DFT results

When HfTa2O6 in I4/mmm, no. 139 is calculated with MACE-MPA-0 (machine-learned potential), the arithmetic mean of the Voigt and Reuss shear moduli is 63.04 GPa, the polycrystalline Young's modulus (Hill) is 176.5 GPa, the C11 is 394.4 GPa, the C12 is 316.5 GPa, the C13 is 175.0 GPa and the C33 is 529.6 GPa.

When NaAsSe2 in R-3m is calculated with PBE+D3(BJ), the arithmetic mean of the Voigt and Reuss shear moduli is 29.89 GPa, the polycrystalline Young's modulus (Hill) is 74.01 GPa, the C11 is 99.52 GPa, the C12 is 23.22 GPa and the C13 is 28.34 GPa.